formula	symmetry	system	functional	remark	result
Hf1 O8 Zr3	#115	-	PBEsol	-	lattice parameter a 3.575 Å; unit-cell parameter c 10.32 Å; mass density 7.306 g/cm3; average nearest-neighbor distance 2.070 Å; min. O–1NN distance 2.070 Å; longest O–neighbour distance in the first coordination sphere 2.072 Å
Ga1 Mg3 O6 Sc1	#160	+1.5% shear strain between [1-100] and [0001]	PET-OMat-S (machine-learned potential)	-	E_strain 0.520 meV per atom; τ 0.910 GPa
auricupride (AuCu3)	-	-1.6% biaxial strain in the (001) plane	r2SCAN	doubtful	average Fermi velocity 8.709 10⁵ m/s
Al4 As3 P1	#25	-	GFN1-xTB (tight binding)	-	G_Hill 30.48 GPa; VRH-averaged elastic modulus E 79.56 GPa; Poisson's ratio (Voigt–Reuss–Hill average) 0.305; theoretical Vickers hardness (Hv, empirical model) 4.602 GPa; longitudinal wave velocity of the polycrystalline aggregate 5.572 km/s; transverse sound velocity vt of the polycrystalline aggregate 2.950 km/s
Mg3 S2 Se1	#8	-	PBEsol+D3(BJ)	-	computed minimum vertical band gap 2.879 eV
As1 Ba4 Bi2 P1 Zn2	#8	+3% biaxial strain in the (001) plane	PBE	-	electron band mass 0.71 m₀
Ge1 Hf1 O8 Si2	#10	-	LDA+U	-	mh* (harmonic average over directions) 1.507 m₀
Ni8GeSi7	Pm	-	PBE	-	lattice parameter a 5.237 Å; cell length b 3.352 Å; unit-cell parameter c 11.31 Å; mass density 6.178 g/cm3; average nearest-neighbor distance 2.297 Å; conventional unit cell angle β 90.04 deg